Computed values

Formula & Symmetry & Theory & V/N [A^3/atom] \\
\hline
SrAg2SiS3Se & P1, no. 1 & r2SCAN & 22.8 \\